DFT results

At the harmonic transition-state theory on RPBE//rev-vdW-DF2 level, the reaction Ru(Me-amd)2(CO)2* → Ru(Me-amd)2(CO)* + CO* on Ru(0001) precovered with 5.7 NH per nm² (1.59 nm² cell, Me-amd: N,N'-dimethylacetamidinate) (remark: may be too fast, as any rise to the separated fragments isn't counted) shows a decadic logarithm of the reactive sticking coefficient at 300 °C in the absence of blocking by the layer of -23.1.

At the harmonic transition-state theory on r2SCAN+rVV10//rev-vdW-DF2 level, the reaction Ir(cod)(Cp)* → Ir(cyclo[CCH2CH2CHCHCH2CH2CH])(Cp)* + H* on Ir(111) precovered with 7.4 O per nm² (1.61 nm² cell, cod: 1,5-cyclooctadiene) (remark: the same calculation in rev-vdW-DF2 missed its lab check on clean surfaces' barriers; the barrier may be too high, as the path starts above the reactants' lowest state; any barrier to entering the layer is left out; may be too fast, as any rise to the separated fragments isn't counted) shows a decadic logarithm of the reactive sticking coefficient at 300 °C in the absence of blocking by the layer of -0.1.

At the harmonic transition-state theory on r2SCAN+rVV10//rev-vdW-DF2 level, Rh(acac)3(ads) → Rh(CH3C(O)CHC(CH2)O)(acac)2(ads) + H(ads) on CH3-precovered Rh(211) (0.6 CH3/nm²) (1.78 nm² cell, acac: acetylacetonate) (remark: the same calculation in rev-vdW-DF2 missed its lab check on clean surfaces' barriers; any barrier to entering the layer is left out; the slab's lower magnetic state isn't used; may be too fast, as any rise to the separated fragments isn't counted) shows a decadic logarithm of the reactive sticking coefficient at 300 °C in the absence of blocking by the layer of 0.0.

At the harmonic transition-state theory on r2SCAN+rVV10//rev-vdW-DF2 level, Mo(PF3)6* dissociation to Mo(PF3)5* + PF3* on Si-terminated MoSi2(112) (tetragonal phase) (remark: the same calculation in rev-vdW-DF2 missed its lab check on barriers) shows a base-10 logarithm of the reactive sticking coefficient at 300 °C of -12.3.

According to harmonic transition-state theory on r2SCAN+rVV10//rev-vdW-DF2, the formation of CH3CH(CH3)O* and H* from CH3CH(CH3)OH* on the Mo(110) slab with Cp preadsorbed at a surface density of 2.3 nm⁻² (surface cell area 1.75 nm²) (remark: the same calculation in rev-vdW-DF2 missed its lab check on clean surfaces' barriers; any barrier to entering the layer is left out; may be too fast, as any rise to the separated fragments isn't counted) has a decadic logarithm of the reactive sticking coefficient at 300 °C in the absence of blocking by the layer of 0.0.